Fe2P-type Pd<sub>2</sub>Ge by BEEF-vdW → V/N 15.7 Å3/atom
RuMoVTa [P4mm], +1.5% (100) biaxial strain by PBEsol → mean density of states in a window of roughly ±0.2 eV centred on E<sub>F</sub> 0.490 states/eV per atom, mean Fermi speed 3.567 10⁵ m/s, total energy per atom referenced to zero strain 10.18 meV per atom, direction-averaged in-plane stress σ<sub>ip</sub> (positive for tension) 7.197 GPa
AlZnTa<sub>2</sub> [Amm2], +3% (001) biaxial strain by r2SCAN → V/N 16.8 Å3/atom
Co<sub>3</sub>RuY<sub>2</sub> [R-3m] by PBEsol → mean density of states in a window of roughly ±0.2 eV centred on E<sub>F</sub> 1.174 states/eV per atom, spin polarisation in the vicinity of the Fermi level -34.29 %, isotropic shear modulus μ (Hill approximation) 41.50 GPa, VRH-averaged elastic modulus E 113.3 GPa, elastic stiffness c11 194.3 GPa, elastic stiffness c12 107.2 GPa